At the rev-vdW-DF2 level, LiPS₃ in C2/m shows an electron effective mass m* of 1.79 m₀.